First-principles data

| formula | symmetry | method | remark | formation energy per atom [eV per atom] |
|---|---|---|---|---|
| TaNbWMo | F-43m | SevenNet-l3i5 (machine-learned potential) | - | -0.1 |
| HfRuNiSi2 | Cccm | SevenNet-l3i5 (machine-learned potential) | - | -0.8 |
| MgCdCu2O4 | Cmmm | vdW-DF-cx | doubtful: it includes the strain energy of another functional's geometry | -1.3 |
| Li2CaPbCl6 | R3 | r2SCAN meta-GGA | - | -2.0 |
| Bi2GaSbTe6 | Cm | vdW-DF2 | doubtful: it includes the strain energy of another functional's geometry | -0.1 |
| CrIr2Rh | P4/mmm | DFT (PBEsol) | - | -0.2 |
| P2S7 | P-1 | r2SCAN+D3(BJ) | - | -0.3 |
| YNi2P2 | P4/nmm | DFT (PBEsol) | - | -1.1 |
| Fe5Pb | Cmmm | DFT (PBEsol) | - | 0.3 |
| YB2C2 | P4/mbm | PET-MAD-S 1.6 (machine-learned potential) | - | -0.6 |
| Mg2SSe | I-42d | DFT (PBEsol) | - | -1.3 |
| Co2PtAl4 | Imm2 | SevenNet-l3i5 (machine-learned potential) | - | -0.5 |
| MnCo2B4 | Immm | DFT-LDA | - | -0.4 |
| CdHgSe2 | Fd-3m | DFT (PBEsol) | - | -0.3 |
| La6Pt2Au | P-31m | vdW-DF3-opt1 | - | -0.6 |
| TaNbPt2Se6Te2 | P3m1 | rVV10 | - | -0.4 |